Computed values

Task: estimate the hybrid DFT (HSE06) result for AlBr2F (Cmc2_1, #36).
Answer: calculated minimum direct band gap 5.73 eV

Q: What does DFT (PBEsol) give for potassium platinum boride (KPt2B2) (I4/mmm, #139)?
A: The magnetic moment is 0.0 Bohr magnetons per atom.

Q: What does PBEsol, harmonic give for cesium yttrium cadmium selenide (CsYCdSe3) (Cmcm, #63) (element: Cs)?
A: The DFT-PBEsol per-axis ⟨u²⟩^(1/2) of Cs at T = 298 K is 0.175 angstrom.

Q: What does DFT (r2SCAN) give for PaO2(IO3) (Pmn2_1, #31)?
A: The static dielectric constant κ is 12.

Q: What does r²SCAN+rVV10 give for ThBC (C2/m)?
A: The magnetic moment is 0.0 Bohr magnetons per atom.

Task: estimate the r²SCAN+rVV10 with independent particles and HSE06's gap result for InSb2S4Cl (C2/m, #12).
Answer: ion-clamped dielectric constant within the independent-particle approximation (IPA) 9.32, polarization anisotropy of the absorption onset 0.40 eV and absorption coefficient at 589 nm 0.17 per μm

Q: What does DFT (r2SCAN) give for CaAl (Cmcm)?
A: The E_f is -0.3 eV/atom.

Task: estimate the Boltzmann equation in PET-MAD, on a structure that the potential relaxed and DFT didn't result for LaOCl (P4/nmm, #129) (temperature: 300).
Answer: ratio of coherences' conductivity κC to total lattice thermal conductivity at 300 K (Boltzmann equation, machine-learned force field) 2 %, relative contribution of four-phonon processes to the scattering of heat-carrying modes at 300 K, from the Boltzmann transport equation with a machine-learned potential 8 % and phonon MFP at 50% of cumulative κL at 300 K from the Boltzmann transport equation with an MLIP 16.6 nm

Q: What does Boltzmann equation in PET-MAD, on a structure that the potential relaxed and DFT didn't give for yttrium tantalum oxide (YTaO4) (P2/c, #13) (temperature: 300)?
A: The Tr(κL)/3 at 300 K (BTE, ML interatomic potential) is 6.93 W/m·K, the maximum directional lattice thermal conductivity κ_lat at T = 300 K (BTE with MLIP force constants) is 8.42 W/m·K, the κL along the lowest-κ direction at 300 K (MLIP, BTE) is 4.82 W/m·K, the κL anisotropy (max/min) at 300 K from the phonon BTE with an ML potential is 1.75, the isotopically pure mean κL at 300 K (MLIP, BTE) is 6.93 W/m·K and the phonon ⟨Γ/ω⟩ at 300 K (MLIP, BTE) is 1.9 %.

Q: What does Boltzmann equation in PET-MAD, on a structure that the potential relaxed and DFT didn't give for Ba2ZnMoO6 (Fm-3m) (temperature: 300)?
A: The ratio of coherences' conductivity κC to total lattice thermal conductivity at 300 K (Boltzmann equation, machine-learned force field) is 8 %, the relative contribution of four-phonon processes to the scattering of heat-carrying modes at 300 K, from the Boltzmann transport equation with a machine-learned potential is 11 % and the phonon MFP at 50% of cumulative κL at 300 K from the Boltzmann transport equation with an MLIP is 9.9 nm.

Task: estimate the r²SCAN+rVV10 result for ArBiCl3 (R3m, #160).
Answer: calculated minimum direct band gap 1.65 eV

Q: What does the Wannier-Mott model (on r²SCAN's masses and permittivity) give for LiSbSe2 (C2/c, #15)?
A: The effective Bohr radius of the Mott-Wannier exciton is 64.5 angstrom and the exciton binding energy in the hydrogenic Wannier model is 0.008 eV.